## Ni5Ge (space group P4/mmm)
DFT (r2SCAN) results
remark: the magnetic order is undecided
largest atomic moment: 0.97 μB
magnetisation: 0.37 T
size of the spin polarisation at Fermi level: 76 %
lead of parallel spins over the best other order: 2 meV per magnetic atom